First-principles data

Within GGA-PBEsol, InGaAl6N8 [Pm, monoclinic] is found to have an atomic volume of 11.1 Å³/atom.